First-principles data

Th5PSe4 in I4/mmm, no. 139 / r2SCAN+rVV10 / Th 6d orbital occupancy per atom 2.8 / Th 5f orbital occupancy per atom 0.6 / DOS-weighted average of E − EF over occupied Th 5f states -1.88 eV / P 3p orbital occupancy per atom 3.6 / DOS-weighted average of E − EF over occupied P 3p states -3.40 eV / Se 4p orbital occupancy per atom 4.2
Zr12TiIn3 in P4/mmm / r2SCAN / Zr 4d orbital occupancy per atom 3.1 / DOS-weighted average of E − EF over occupied Zr 4d states -1.42 eV / Ti 3d orbital occupancy per atom 2.7 / DOS-weighted average of E − EF over occupied Ti 3d states -1.14 eV / In 5s orbital occupancy per atom 1.1 / DOS-weighted average of E − EF over occupied In 5s states -6.29 eV